First-principles data

tetragonal BaFe2As2, (101) facet, 3.8 Å thick film
functional: GGA-PBE
remark: doubtful
mean distance to the nearest neighbour: 2.464 Å
distance between the film's outermost nuclei: 3.097 Å
shortest distance between two atoms: 2.267 Å